First-principles data

Task: estimate the HSE06 ΔSCF on r2SCAN+rVV10 geometries result for a Cl atom (bonded to Hf; one of 2 alike) of intact adsorbed HfCl4 on GaN(10-10), with one NH2 on each top Ga and one H on each top N (coverage 1.01 per nm²) (remark: its lab check passed, but had no case like this).
Answer: Cl 2p3/2 BE (vs. E_vac of the adsorbate-free surface, one-point calibration to experiment) 202.52 eV

Task: estimate the r2SCAN ΔSCF on r2SCAN+rVV10 geometries result for a Cl atom (bonded to W) of intact adsorbed WCl5 on Al(111) (clean surface) (coverage 0.91 per nm²) (remark: its lab check passed, but had no case like this; may be in another magnetic state; a charge-transfer final state, so the main line may lie higher).
Answer: EB(Cl 2p3/2) (EF = 0, calibrated to one experimental line) 196.99 eV